Ru6CoNi3 (P4mm), -3.6% (001) biaxial strain by SOGGA (remark: doubtful) => largest local magnetic moment (spin contribution) 0.713 μB
La6UO12 (R-3) by r2SCAN+SOC => theoretical E_g (direct) 2.129 eV
Hf2CrMn (Fm-3m) by LDA => net magnetic moment μ 0.53 μB per atom
Cs2NpCl6 (Fm-3m) by r2SCAN (remark: doubtful) => compression modulus 11 GPa